At the ωB97M-V//ωB97X-D3(BJ) level, the gas-phase ion-pair formation e⁻ + Ru(CO)3(CNMe) → Ru(CO)3⁺ + CNMe⁻ (as loosely held pieces) + e⁻ (CNMe: methyl isocyanide) (remark: not checked against measurements; far from the other functionals) shows a thermochemical threshold at 0 K of 9.27 eV.

According to PBE0-D3(BJ)//ωB97X-D3(BJ), the gas-phase dissociative ionization e⁻ + tBuOH → CH3C(CH2)(CH3)OH + H⁺ + 2 e⁻ (parent molecule: tert-butanol) has a thermochemical threshold at 0 K of 17.83 eV.

According to ωB97M-V//ωB97X-D3(BJ), FeF(g) + e⁻ → Fe⁻(g) + F(g) (remark: not checked against measurements; unsure, as CCSD(T) disagrees; a ground state's spin is unsure) has a thermochemical threshold at 0 K of 4.38 eV.

At the r²SCAN-D4//ωB97X-D3(BJ) level, the gas-phase dissociative ionization e⁻ + SiHFClI → SiFClI⁺ + H + 2 e⁻ (remark: not checked against measurements) shows a thermochemical threshold at 0 K of 11.58 eV.

At the CCSD(T)//ωB97X-D3(BJ) level, the gas-phase reaction e + CaI2 → CaI + I⁺ + 2e (remark: not checked against measurements) shows a thermochemical threshold at 0 K of 13.90 eV.

According to ωB97M-V//ωB97X-D3(BJ), the gas-phase dissociative electron attachment e⁻ + POF → PF + O⁻ (remark: not checked against measurements) has a thermochemical threshold at 0 K of 5.68 eV.

At the B2GP-PLYP-D3(BJ)//ωB97X-D3(BJ) level, the gas-phase dissociative electron attachment e⁻ + pyrazole → C3H3N2 (SMILES C1=C[N]N=C1) + H⁻ (remark: not checked against measurements) shows a thermochemical threshold at 0 K of 4.15 eV.

According to CCSD(T)//ωB97X-D3(BJ), dissociative electron ionisation of isolated C(OH)2 (products: C(OH), OH⁺, 2 e⁻) (remark: not checked against measurements) has a thermochemical threshold at 0 K of 17.56 eV.

According to r²SCAN-D4//ωB97X-D3(BJ), the polar dissociation of an isolated CoBr3 molecule to CoBr2⁺ and Br⁻ by electron impact (remark: not checked against measurements; a ground state's spin is unsure) has a thermochemical threshold at 0 K of 8.30 eV.

At the r²SCAN-D4//ωB97X-D3(BJ) level, electron-impact production of F⁺ from gaseous FeF with neutral Fe and 2 free electrons in the final state (remark: not checked against measurements; a ground state's spin is unsure) shows a thermochemical threshold at 0 K of 22.58 eV.

At the ωB97M-V//ωB97X-D3(BJ) level, the gas-phase dissociative electron attachment e⁻ + InMe2(NH3) → InMe(NH3)⁻ (as loosely held pieces) + CH3 (remark: not checked against measurements) shows a thermochemical threshold at 0 K of 1.38 eV.

At the r²SCAN-D4//ωB97X-D3(BJ) level, the gas-phase dissociative ionization e⁻ + MgCl(OiPr) → MgCl + OiPr⁺ (rearranged) + 2 e⁻ (remark: not checked against measurements) shows a thermochemical threshold at 0 K of 9.53 eV.